{"compound": "VPd8", "space_group": "I4/mmm", "system": "substitutional Au impurity at the Pd site (next to 10 Pd and 2 V), site fraction 1/24", "method": "r2SCAN+SOC", "near-Fermi-level density of states (DOS, window half-width ≈ 0.4 eV) [states/eV per atom]": 0.973}
{"compound": "fluorite-type CoSi2", "space_group": "Fm-3m", "system": "Rh substituting for Si, 1 in 16", "method": "PBEsol", "substitution energy E_sub [eV]": 0.86}
{"compound": "Cs2CaF4", "space_group": "I4/mmm", "system": "(0 0 1) slab, 7.4 Å thick film", "method": "PBEsol", "EA [eV]": 0.66}
{"compound": "ordered Nb3In0.5Ga0.5", "space_group": "Pm-3", "method": "r2SCAN", "calculated bandgap [eV]": 0.00}
{"compound": "ordered Hf0.25Zr0.75Se0.25Te1.75", "space_group": "Pm", "system": "neutral Te vacancy (site 4 of 7), 24-atom simulation cell, with respect to the elemental phases", "method": "rVV10", "formation energy E_f [eV]": 2.90}
{"compound": "FeB-type ZrGe", "method": "BEEF-vdW", "near-Fermi-level density of states (DOS, window half-width ≈ 0.2 eV) [states/eV per atom]": 0.252}
{"compound": "RbFeMo2O8", "space_group": "P-3", "system": "(10-10) surface, 14.8 Å film", "method": "HSE06", "remark": "not the ground state", "VBM depth below vacuum [eV]": 6.44}
{"compound": "YNbO4", "space_group": "P2/c", "system": "(0 1 0) slab, 5.4 Å thick film", "method": "PBEsol", "EA [eV]": 3.09}
{"compound": "Sr8PtBi5", "space_group": "I-4", "system": "neutral antisite Pt on the Bi sublattice (site 1 of 2), periodic cell with 28 atoms", "method": "optB88-vdW", "near-Fermi-level density of states (DOS, window half-width ≈ 0.4 eV) [states/eV per atom]": 0.501}
{"compound": "Sc2NiIn2Sn4", "space_group": "Cmmm", "system": "(1 0 0) slab, 8.5 Å thick film", "method": "r2SCAN+rVV10", "near-Fermi-level density of states (DOS, window half-width ≈ 0.2 eV) [states/eV per atom]": 0.612}
{"compound": "Rb2Cu2TiS4", "space_group": "P42/mcm", "system": "Cd substituting for Cu, 1 in 8", "method": "r2SCAN", "substitution energy E_sub [eV]": 1.20}
{"compound": "SrMgIrO6", "space_group": "P312", "method": "rMS-RPBEl", "near-Fermi-level density of states (DOS, window half-width ≈ 0.2 eV) [states/eV per atom]": 0.614}
{"compound": "Na2HOBr", "space_group": "P21/m", "method": "r2SCAN+D4", "calculated largest gap near E_F [eV]": 4.299, "calculated energy gap between occupied and unoccupied states [eV]": 4.299}
{"compound": "Sc5ZrRu6", "space_group": "Immm", "method": "PET-OMAD-S (machine-learned potential)", "remark": "without LO-TO splitting", "highest phonon wavenumber at q = 0 (without LO–TO splitting) [cm⁻¹]": 277}
{"compound": "SiSTe", "space_group": "P-1", "system": "substitutional Sb impurity at the Si site, site fraction 1/12", "method": "vdW-DF-cx", "calculated largest gap near E_F [eV]": 1.071, "calculated energy gap between occupied and unoccupied states [eV]": 0.000}
{"compound": "CaMgCu", "space_group": "P-62m", "system": "(10-10) slab, 19.5 Å thick film", "method": "PBEsol", "surface energy σ [J m-2]": 0.85}